Calculated properties

| crystal | method | remark | reaction energy (each species adsorbed separately) [eV] |
|---|---|---|---|
| the reaction CH3C(O)CHC(CH2)O* + O* → CH2C(O)CHC(CH2)O* + OH* on Pt(111) | optB88-vdW//rev-vdW-DF2 | not checked against measurements | 0.00 |